Computed values

r2SCAN ΔSCF on r2SCAN+rVV10 geometries gives a C atom (in a molecule with no bond to the surface; bonded to N and 2 C; C-N 1.36 Å, C-C 1.40 to 1.41 Å) of intact adsorbed benzotriazole on (101) face of alpha-cristobalite SiO<sub>2</sub> carrying 4.9 hydroxyls per square nanometre as single silanols (θ = 0.61 nm⁻²) (remark: not checked against measurements) a core-level C 1s binding-energy shift (relative to C bonded to N and 2 C in gaseous benzotriazole, 1.36, 1.39 and 1.41 Å from its heavy neighbours) of -0.03 eV, an initial-state part of the C 1s shift (relative to C bonded to N and 2 C in gaseous benzotriazole, 1.36, 1.39 and 1.41 Å from its heavy neighbours) of 0.61 eV and a final-state (screening) part of the C 1s shift (relative to C bonded to N and 2 C in gaseous benzotriazole, 1.36, 1.39 and 1.41 Å from its heavy neighbours) of -0.64 eV.